Calculated properties

## interstitial H near the interface of Si2N2O on Si(001), 4.5 Å into the amorphous Si2N2O from interface 2, bonded to 1 N at charge +1, bonded to 1 N at charge -1
HSE06 hybrid DFT results
remark: one site in one model; one charge is only metastable; its rebonding leaves an atom further out short of a bond; the H stays a proton, with its electrons on the stack's own atoms; its depth differs with its charge; this method missed its lab check
thermodynamic charge-state transition energy (0/-1) measured from the valence band top of amorphous Si$_2$N$_2$O: 0.98 eV
separation between the amorphous Si$_2$N$_2$O conduction-band edge and the 0/-1 trap level, E$_C$ − E$_t$: 4.03 eV